Formula & Space group & Case & Theory & Result \\
\hline
monoclinic Mg₂RhAl₄Ge₂ & C2/m, no. 12 & indium at the aluminum position, sublattice concentration 1/16 & BLYP & density of electronic states g(E) within roughly 0.4 eV on either side of the Fermi level 0.258 states/eV per atom \\
monoclinic Y₂TiMnGa₂B & Cm, no. 8 & - & TASK & theoretical bandgap 0.00 eV \\